| Crystal | Symmetry | Case | Functional | Remark | Result |
|---|---|---|---|---|---|
| perovskite CaTiO$_{3}$:Bi,Sc (2 Bi_Ca + 2 Sc_Ti per 8 f.u.) | - | single quasirandom supercell with P1 symmetry at zero stress | DFT (PBEsol) | not checked against measurements | lowest optical phonon frequency ω(Γ) for the 40-atom cell with no LO-TO correction 67 1/cm; highest Γ-point optical phonon frequency (40-atom cell, without LO-TO splitting) 771 1/cm |
| a-InGaO (In:Ga = 3:1) | - | O atom (bonded to 3 In and 1 Ga; to 4 In without the defect; 3.07 Å from the defect) at interstitial H (charge -1; as a hydroxyl; nearest metals In at 2.5 Å, In at 2.5 Å, In at 2.6 Å, In at 2.8 Å and In at 3.2 Å) | LAK on r2SCAN geometries | such values missed their lab check; a learned potential made the glass; metals trap two of the electrons, and in HSE06 such forms are almost never as stable as charge +1; includes a lasting rearrangement of the glass | ¹⁷O C_Q -3.15 MHz |
| cubic Si | Fd-3m, #227 | Si-site Pd impurity at the 90-degree Shockley partial dislocation, Burgers vector 1/6⟨112⟩, line along ⟨110⟩, glide plane (111), core structure: glide set, with the double-period reconstruction, one defect per 15.4 Å of line | DFT (r2SCAN) | this method missed its lab check | segregation energy to the dislocation for charge state 0, sign chosen so that positive means attraction 1.19 eV; segregation energy to the dislocation for charge state -1, sign chosen so that positive means attraction 1.26 eV |
| cubic AlCo | Pm-3m, #221 | stretched equally in all directions within (110), thickness unconstrained | DFT (r2SCAN) | run without spin, though a magnetic state lies lower at the highest stress | minimum acoustic tensor eigenvalue ρv² under 12% biaxial strain 4.2 GPa |
| quartz (O$_{2}$Si) | P3$_{2}$21, #154 | hydrogen interstitial defect adjacent to oxygen-site nitrogen, total magnetic moment 1 μB for q = +1 and 0 μB for q = 0 | DD-r2SCAN | such values missed their lab check | ΔE$_{rel}$ at q = +1, initial geometry q = 0 1.46 eV; Huang–Rhys factor on the q = +1 potential energy surface, starting from the q = 0 structure 26; effective phonon frequency ħΩ for charge state +1 in the +1/0 configuration coordinate diagram 48 meV; ΔE$_{rel}$ at q = 0, initial geometry q = +1 1.54 eV; Huang–Rhys factor on the q = 0 potential energy surface, starting from the q = +1 structure 25; effective phonon frequency ħΩ for charge state 0 in the +1/0 configuration coordinate diagram 55 meV |
| gaseous AlMe(NH2)2 | - | name: diamido(methyl)aluminium | G0W0@ωB97X-D3(BJ)//ωB97X-D3(BJ) | not checked against measurements | binding energy of occupied level 8, counted from the highest, with levels of like energy grouped 16.2 eV; binding energy of occupied level 9, counted from the highest, with levels of like energy grouped 21.9 eV; binding energy of occupied level 10, counted from the highest, with levels of like energy grouped 25.9 eV |
| the reaction H2* → 2 H* on Si-terminated tetragonal WSi2(112) precovered with 8.0 Cl per nm² | - | 1.24 nm² cell | optB88-vdW//rev-vdW-DF2 | the same calculation in rev-vdW-DF2 missed its lab check on clean surfaces' barriers; the surface itself rearranges; the layer rearranges into a lower form than its reference; the layer has a lower arrangement that the search missed; may include a further rebuilding of the surface; the products may have a lower form, or attract; the saddle is mainly another motion than the bond's breaking | E$_{a}$,rev (from separately adsorbed products) 0.39 eV |
| orthorhombic CN$_{4}$Si$_{2}$ | Aea2, #41 | carbon-site niobium | DD-RSH-CAM | less sure for a partly filled d or f shell; this method missed its lab check | trap level E$_{t}$ − E$_{v}$ (2+/1+) 1.25 eV; trap depth E$_{c}$ − E$_{t}$ (2+/1+) 6.21 eV; trap level E$_{t}$ − E$_{v}$ (1+/1-) 4.29 eV; trap depth E$_{c}$ − E$_{t}$ (1+/1-) 3.17 eV |
| sphalerite-type AlN with In and Y occupying 4.17% and 4.17% of the cation sublattice, respectively | - | relaxed lattice parameters and positions (zero stress), one Al$_{44}$In$_{2}$Y$_{2}$N$_{48}$ SQS, no configurational averaging | r2SCAN+rVV10 | not checked against measurements | unit-cell parameter a 4.426 Å |
| water attack facilitated by NH$_{3}$(aq) on the SiN_x model cluster SiH(OH)$_{2}$-NHSiH$_{3}$ with rupture of the Si–N bond | - | microsolvated by 3 extra waters, 1 mol/L etchant, associative route | r2SCAN-D4/SMD//B3LYP-D4 | this method missed its lab check; the change with temperature is unreliable; ωB97M-V's Si-N barriers are far below those from measured etch rates | common logarithm of the transition-state theory (TST) rate per bond per second in 1 molar etchant at 80 °C 4.8 |
| decomposition of adsorbed Al(CH$_{3}$)F to adsorbed AlF and adsorbed CH$_{3}$ on the Pt(111) surface | - | - | rev-vdW-DF2 | - | length of the breaking Al-C bond in the transition state 2.84 Å; magnitude of the imaginary frequency at the transition state in the rigid-slab approximation 44 1/cm; Bader charge on the adsorbate in the transition state (net) 1.31 e; ΔZPE‡ (forward) -0.01 eV |
| one additional O atom incorporated in an amorphous Ni$_{55}$W$_{45}$ matrix | - | averaged over supercells, no ZPE correction | PBEsol on rescaled r2SCAN geometries | not checked against measurements; the glass itself settled at a site, which makes this unsure; a cell of the glass isn't fully settled; the settled glass's own saddles weren't calculated, which makes the barrier unsure; a most stable site has a host atom moved to another place, and a lower one may have been missed; for H in metallic glasses such barriers are mostly above the measured ones; a learned potential made the glass | diffusion activation energy E$_{D}$ 1.93 eV |
| reduced-density amorphous InGaZnO$_{4}$ (ρ = 4.75 g cm⁻³) | - | Zn atom (neighbours O at 1.85, 1.95 and 2.01 Å; nearest metal In at 2.99 Å; 2.25 Å from the defect) at an O vacancy with one H 3.1 Å away (charge 0; as H on metal; the missing O was bonded to 1 In, 1 Ga and 1 Zn; the metals nearest to the vacant site are In at 1.7 Å, Zn at 2.2 Å, Zn at 3.2 Å, In at 3.4 Å and Ga at 3.4 Å) | DFT (r2SCAN) | a learned potential made the glass; this form is never the stable one in HSE06 | l = 0 component of the spin population in the atom's PAW augmentation sphere 0.002 electrons; α minus β p-electron population in the atom's PAW sphere 0.004 electrons; net spin of d character in the atom's projector augmented-wave sphere 0.005 electrons |
| β-Ga$_{2}$O$_{3}$ | - | gallium-site lithium adjacent to gallium-site beryllium, ground-state structure at each charge state q | hybrid DFT (HSE06) | the supercell may bias an open shell's anisotropy; not checked against measurements | defect level E(-1/-2) − E$_{v}$, hydrostatic strain with ΔV/V₀ = -1.5% 1.834 eV; defect level E(-1/-2) − E$_{v}$, hydrostatic strain with ΔV/V₀ = +1.5% 1.935 eV; (-1/-2) charge transition level above the VBM at -2% biaxial strain in the (001) plane 1.882 eV; (-1/-2) charge transition level above the VBM at +2% biaxial strain in the (001) plane 1.818 eV; thermodynamic transition level ε(-1/-2) relative to the valence band maximum, uniaxial stress along [100] giving -1% strain 1.914 eV; thermodynamic transition level ε(-1/-2) relative to the valence band maximum, uniaxial stress along [100] giving +1% strain 1.854 eV |
| bilayer of GaSe-type GaInSe2 (Se-In-Ga-Se from the bottom) on ZrSe2 in AbC BaaB stacking | - | registry given bottom first, anions in caps, strained to a shared lattice constant a | r2SCAN+rVV10 | not checked against measurements | energy relative to AbC AccA stacking 14.63 meV per unit cell; interlayer spacing d (between the facing atomic planes) 3.219 Å; potential step ΔV (upper minus lower vacuum) 263.3 mV; frequency of the shearing vibration between rigid layers 10.8 1/cm; ω$_{LBM}$ (rigid layers) 26.3 1/cm; electron transfer from the bottom layer to the top layer 0.80 ×10¹² cm⁻² |
| a-GaZnO (Ga:Zn = 1:2) | - | Ga atom (bonded to 4 O; 3.03 Å from the defect) at an O vacancy holding one H (charge -1; as H on metal; the missing O was bonded to 1 Ga and 3 Zn; nearest metals Ga at 1.7 Å, Zn at 1.9 Å, Zn at 2.1 Å, Zn at 2.3 Å and Ga at 3.5 Å) | HSE06 on r2SCAN geometries | such values missed their lab check; a learned potential made the glass; metals trap two of the electrons, and in HSE06 such forms are almost never as stable as charge +1 | ⁷¹Ga quadrupolar coupling constant C_Q -18.3 MHz |
| diffusion of the pair of substitutional Mo and a vacancy on Al sites along the Σ5 (310)[001] symmetric tilt grain boundary in L12 Al3Sc | - | - | DFT (r2SCAN) | not checked against measurements | diffusion barrier along [001] 2.87 eV; diffusion barrier along [1-30] 4.38 eV; lowest-direction migration energy relative to bulk 0.83 eV; migration barrier in the easiest direction minus the bulk's, plus the segregation energy -1.80 eV |
| oxygen vacancy (V_O) in amorphous indium gallium zinc oxide with In:Ga:Zn = 2:3:1 | - | average of 10 sites, O surrounded by 1 In + 2 Ga | hybrid DFT (HSE06) | a learned potential made the glass; not checked against measurements; the RPA puts such levels lower in energy; some of its traps are shallow in r2SCAN, and may ionise in a larger cell | position of the +2/0 charge-state transition below the conduction band bottom, once each charge state has taken any downhill hop -0.08 eV |
| interstitial H near the interface of HfO2/SiO2 on Si(001) | - | 2.8 Å into the amorphous SiO2 from interface 3, the second interface of SiO2 with HfO2, bonded to 1 O at charge +1, bonded to 1 Si at charge -1 | hybrid DFT (HSE06) | one site in one model; shallow levels aren't counted; includes a wider rearrangement of the stack; its rebonding leaves an atom further out short of a bond | ground-state charge state in the p-type limit (E$_{F}$ at the Si VBM) 1 e; q at E$_{F}$ = E$_{CBM}$ of Si -1 e |
| reaction Ir(cyclo[CCHCHCHCH])* → Ir* + cyclo[CCHCHCHCH]* on Si-terminated IrSi(011) (axes b < a < c) precovered with 15.3 Si per nm² | - | 1.57 nm² of surface per periodic cell | rev-vdW-DF2 | this method missed its lab check on clean surfaces' barriers; an adsorbed state may be short-lived; the saddle has no imaginary mode on a rigid slab; the layer is metastable | activation energy from the adsorbed reactant 1.08 eV |
| short-circuited Mo(110)/ZrO$_{2}$(001)/Mo(110) capacitor with a polar Pca2_1 film | - | 8 cation planes thick, bcc Mo strained to fit the film, abrupt single-domain model, polarization counted from cubic fluorite, with 1/2 F added for each outermost cation at its top interface, polarized away from the top interface, planes counted from the interface that the polarization points away from | r2SCAN+rVV10 | not checked against measurements | mean Bader charge per cation in cation plane 7 2.67 e; mean Bader charge per cation in cation plane 8 2.25 e |
| gaseous Si(allyl)Cl3 | - | name: (allyl)trichlorosilane | binary-encounter-Bethe (BEB) theory on G0W0 levels//ωB97X-D3(BJ) | this method missed its lab check | total electron-impact ionization cross section at the peak 20.5 Å² |
| O at a subsurface interstitial site of Ru(10-11) | - | 7 O adatoms per cell (10.6 nm⁻²), the most weakly bound one moved to its preferred subsurface site no deeper than 2.15 Å while the rest remain adsorbed | rev-vdW-DF2 | a host atom moved far off its site | O vibrational frequency (lowest of three modes, frozen lattice) 420 1/cm; O vibrational frequency (second highest of three modes, frozen lattice) 475 1/cm; ν$_{max}$(O) (highest of 3 modes, fixed host) 542 1/cm |
| α-Al2O3 | R-3c | vanadium (V, which isn't a vacancy) on Al's site, charge +1, spin 1/2, about C1 symmetry, nucleus: O with 1 V at 1.80 Å and 3 Al at 1.91 to 2.07 Å, 1.8 Å from the atom with the most spin | r2SCAN on HSE06 geometries | - | quadrupolar coupling constant χ of oxygen-17 1.66 MHz; atomic spin population (Voronoi partitioning) -0.030 electrons |
| (111) surface of iridium with 25% of its fcc hollows occupied by oxygen in a 2×2 superstructure | - | C atom (bonded to 3 H and C) of intact adsorbed (1,5-cyclooctadiene)(ethylcyclopentadienyl)iridium, adsorption density 0.98 nm⁻² | RPBE ΔSCF on r2SCAN+rVV10 geometries | not checked against measurements; the hole is probably overscreened in this small cell | core-level C 1s binding-energy shift (relative to C bonded to 3 H and C in gaseous Ir(EtCp)(cod), after adding the adsorbate-free surface's work function) 0.23 eV |
| bare monoclinic ZrO$_{2}$(-111) substrate | - | ordered monolayer of the carboxylic acid C12H24O3 (R-COOH → RCOO* + H*, R = 11-hydroxyundecyl, H* on a surface anion), grafting density 4.51 molecules/nm², 2 per simulation cell | rev-vdW-DF2 | this kind of calculation missed its lab check; such tilts were far too large | average tilt of the tails away from the perpendicular to the surface 42.5 ° |
| pristine Ga-O bond near the interface of non-crystalline SiO$_{2}$ on β-Ga$_{2}$O$_{3}$(-201) | - | 0.0 Å into the β-Ga2O3 from interface 1, total charge 0, reaction: Ga-O + HCl → Ga-Cl + H-O | r2SCAN+rVV10 | one path at one site in one model; the bonds that change differ from those named; not checked against measurements | forward reaction barrier 1.40 eV; activation energy of the reverse reaction 1.58 eV; ΔE = E$_{final}$ − E$_{initial}$ -0.18 eV |
| an α-In2Se3-type monolayer of Al2SeTe2 (Te-Al-Se-Al-Te from the bottom) | - | uniform polarization reversal at fixed lattice, starting with the fourfold metal below and sixfold above, s is the path length over all atoms | r2SCAN+rVV10 | not checked against measurements | signed height of the middle anion over the average metal z at s = 0.31 Å 0.39 Å; signed height of the middle anion over the average metal z at s = 0.6 Å 0.36 Å; signed height of the middle anion over the average metal z at s = 0.88 Å 0.32 Å; signed height of the middle anion over the average metal z at s = 1.17 Å 0.26 Å; signed height of the middle anion over the average metal z at s = 1.46 Å 0.20 Å; signed height of the middle anion over the average metal z at s = 1.75 Å 0.13 Å |
| short-circuited CoAl/PbZr$_{0.5}$Ti$_{0.5}$O$_{3}$/CoAl (001) heterostructure with Co-terminated CoAl and with PbZr$_{0.5}$Ti$_{0.5}$O$_{3}$ in the tetragonal P4mm phase | - | 16 cation planes thick, ending in (Zr,Ti)O2 below and PbO above, ordered alloy, CsCl-type CoAl strained to fit the film, abrupt single-domain model, polarized toward the top interface, planes counted from the interface that the polarization points away from | r2SCAN+rVV10 | not checked against measurements | out-of-plane polar cation–anion displacement δ$_{z}$ in cation plane 7 0.33 Å; out-of-plane polar cation–anion displacement δ$_{z}$ in cation plane 8 0.44 Å; out-of-plane polar cation–anion displacement δ$_{z}$ in cation plane 9 0.33 Å; out-of-plane polar cation–anion displacement δ$_{z}$ in cation plane 10 0.44 Å; out-of-plane polar cation–anion displacement δ$_{z}$ in cation plane 11 0.33 Å; out-of-plane polar cation–anion displacement δ$_{z}$ in cation plane 12 0.43 Å |
| extra Cl atom at the dangling bond of a C atom bound to three Si atoms in the vicinity of the Al$_{2}$O$_{3}$/4H-SiC(0001) interface | - | 1.0 Å deep in 4H-SiC, interface 2, C-face (000-1) 4H-SiC/Al$_{2}$O$_{3}$ | DFT (r2SCAN) | one site in one model; shallow levels aren't counted; a lower structure may be missing; includes a wider rearrangement of the stack; involves a charge that breaks a bond of the interface's own; the carrier is trapped on other atoms nearby | favored charge state with the Fermi energy at the 4H-SiC VBM 0.00 e; stable defect charge in the n-type limit (E$_{F}$ = E$_{CBM}$) of 4H-SiC -2 e |
| gas-phase ion-pair formation e⁻ + MoO2Cl(NMe2) → MoOCl(NMe2)⁺ + O⁻ + e⁻ | - | - | CCSD(T)//ωB97X-D3(BJ) | not checked against measurements; some of this molecule's thresholds have a large triples correction | thermodynamic threshold energy at 0 K 12.57 eV |
| rutile O$_{2}$Sn | P4$_{2}$/mnm, #136 | hydrogen interstitial defect adjacent to tin-site zinc, ground-state structure at each charge state q | HSEsol | not checked against measurements | relaxation volume ΔV$_{rel}$ of the -1 charge state, Fermi energy at the valence band edge 2.7 Å3; relaxation volume for q = -1, E$_{F}$ at the CBM -5.8 Å3; ∂E^f/∂ε$_{biax}$, (001) plane, tensile ε > 0, q = -1, E$_{F}$ = VBM -78 meV/%; minimum ∂E$_{form}$/∂ε over orientations, uniaxial tension along [100] with lateral relaxation, charge state -1, Fermi level at E$_{v}$ -19 meV/%; maximum strain derivative of the defect formation energy over orientations, uniaxial tension along [100], charge state -1, Fermi level at the VBM -12 meV/% |